## tetragonal NbPd4 (space group I4/m), -0.5% biaxial strain in the (001) plane
AM05 results
density of states within about 0.2 eV of the Fermi level: 0.776 states/eV per atom
energy relative to the unstrained cell: 0.531 meV/atom
mean in-plane stress, positive in tension: -1.138 GPa

## Hf2Ti2Ru (space group R-3m)
r2SCAN results
density of states within about 0.2 eV of the Fermi level: 0.603 states/eV per atom

## Ti2InAlC (space group P4/mmm)
PBEsol results
density of states within about 0.2 eV of the Fermi level: 0.724 states/eV per atom
shear modulus (Hill average): 79.56 GPa
Young's modulus (Hill average): 202.1 GPa
elastic constant C11: 280.6 GPa
elastic constant C12: 93.87 GPa
elastic constant C13: 79.31 GPa

## TaTi3Si2Ge2 (space group Pm)
r2SCAN results
density of states within about 0.2 eV of the Fermi level: 0.516 states/eV per atom

## Rh3Zn2Sb (space group P-3m1)
r2SCAN+SOC results
density of states within about 0.2 eV of the Fermi level: 0.512 states/eV per atom

## monoclinic Al2PSb (space group C2/m), on the lattice of Ga2PSb
LDA (VWN) results
density of states within about 0.2 eV of the Fermi level: 0.375 states/eV per atom
mean Fermi velocity: 8.781 10⁵ m/s

## trigonal TiWS2Te2 (space group P3m1)
r2SCAN+D3(BJ)-ATM results
density of states within about 0.2 eV of the Fermi level: 0.277 states/eV per atom

## Er2Ni2Al (space group Immm)
WC results
density of states within about 0.2 eV of the Fermi level: 6.821 states/eV per atom
spin polarisation near the Fermi level: -89.92 %
largest spin moment on one atom: 2.477 μB

## hexagonal AuZnGa (space group P-62m)
PBEsol results
density of states within about 0.2 eV of the Fermi level: 0.296 states/eV per atom

## tetragonal Ti2Ir3Al (space group P4/mmm)
PBEsol results
density of states within about 0.2 eV of the Fermi level: 0.603 states/eV per atom
shear modulus (Hill average): 111.9 GPa
Young's modulus (Hill average): 291.8 GPa
elastic constant C11: 449.1 GPa
elastic constant C12: 123.7 GPa
elastic constant C13: 180.1 GPa

## hexagonal Sc3Rh3Ge2Si (space group P-62m)
HSE06 results
density of states within about 0.2 eV of the Fermi level: 0.238 states/eV per atom

## VNi2Si2 (space group I4/mmm)
WC results
density of states within about 0.2 eV of the Fermi level: 0.600 states/eV per atom
spin polarisation near the Fermi level: -9.65 %
largest spin moment on one atom: 0.693 μB